Crystal, Space group, System, Method, Remark, Result
PdPt₂IrSi₄, #6, "Si-site Ge (Ge_Si) (site 4 of 4), x_Ge = 6.25%", revTPSS, -, DOS within ~0.4 eV of EF 0.238 states/eV per atom
Pd₄Sr₂PAs₃, #115, -, DFT-HSE06, -, DOS within ~0.4 eV of EF 0.410 states/eV per atom
Ti₂Te₃, #148, "Te-site I (I_Te), sublattice concentration 1/18", vdW-DF3-opt2, -, DOS within ~0.4 eV of EF 0.834 states/eV per atom
Al₄Fe₇Ge₆, #229, "Fe-site Co (Co_Fe) (6-fold site), sublattice concentration 1/14", DFT-r2SCAN, doubtful, DOS within ~0.4 eV of EF 0.407 states/eV per atom; DOS spin polarization near EF -50.71 %; net μ_spin per cell 17.86 Bohr magnetons; largest local spin magnetic moment μ_spin 1.901 Bohr magnetons
Cu2ZnO4, R3m, "neutral Cu vacancy (6-fold site), 28-atom cell", r2SCAN+rVV10, -, DOS within ~0.4 eV of EF 0.706 states/eV per atom
Ag₂V₃SbS₆, #157, "S-site P (P_S) (3-fold site), sublattice concentration 1/18", DFT (LDA), -, DOS within ~0.4 eV of EF 0.576 states/eV per atom
Hf₄C₂SbTe, #187, "C-site N (N_C), sublattice concentration 1/8", DFT-PBEsol, -, DOS within ~0.4 eV of EF 0.342 states/eV per atom
CoNb₄P, #124, -, AM05, -, DOS within ~0.4 eV of EF 0.901 states/eV per atom
Ir₂Sc₂O₇, #227, "Ir-site Cr (Cr_Ir), sublattice concentration 1/8", r2SCAN+rVV10, -, DOS within ~0.4 eV of EF 0.309 states/eV per atom; DOS spin polarization near EF -44.18 %; net μ_spin per cell 2.856 Bohr magnetons; largest local spin magnetic moment μ_spin 2.356 Bohr magnetons
AgAu2InSb2, P-4m2, "Li substituting for Ag, 1 in 4", GAM, -, DOS within ~0.4 eV of EF 0.353 states/eV per atom
Zn₄CuCa₂Ge₃, #115, "neutral interstitial Cu (Cuᵢ), 30 atoms/cell", HISS, -, DOS within ~0.4 eV of EF 0.187 states/eV per atom
HfZrCN, I-4m2, -, optB88-vdW, -, DOS within ~0.4 eV of EF 0.244 states/eV per atom
Sc₆C₂Bi₃, #139, -, DFT-PBEsol, -, DOS within ~0.4 eV of EF 0.392 states/eV per atom; Voigt–Reuss–Hill shear modulus 43.46 GPa; VRH Young's modulus 110.0 GPa; second-order elastic constant C11 158.8 GPa; second-order elastic constant C12 55.17 GPa; second-order elastic constant C13 37.29 GPa
Al₂Co₃Ir₂Ti, #115, "neutral Co vacancy (V_Co) (14-fold site), 32 atoms/cell", r2SCAN+rVV10, -, DOS within ~0.4 eV of EF 0.428 states/eV per atom; DOS spin polarization near EF -17.42 %; net μ_spin per cell 16.98 Bohr magnetons; largest local spin magnetic moment μ_spin 2.229 Bohr magnetons
TiNbMoCo, F-43m, "neutral Nb-on-Co antisite, 32-atom cell", DFT-r2SCAN, doubtful, DOS within ~0.4 eV of EF 0.674 states/eV per atom; DOS spin polarization near EF 3.32 %; net μ_spin per cell 2.305 Bohr magnetons; largest local spin magnetic moment μ_spin 1.227 Bohr magnetons
ZnMg₁₁Ba, #2, -, HSE12, -, DOS within ~0.4 eV of EF 0.368 states/eV per atom